| Compound | Space group | Theory | Remark | Formation energy per atom [eV/atom] |
|---|---|---|---|---|
| cubic Mn4Rh4Ir3PtSi4 | P-43m, No. 215 | PBEsol | - | -0.46 |
| triclinic C5H5N3S | P-1, No. 2 | LDA | doubtful: it includes the strain energy of another functional's geometry | -0.09 |
| tetragonal intermetallic Ta5Cr4Mo | P4/mmm, No. 123 | PET-OMat-S (machine-learned potential) | - | -0.05 |
| cubic intermetallic VRu7 | Fm-3m, No. 225 | optB86b-vdW | doubtful: it includes the strain energy of another functional's geometry | 0.01 |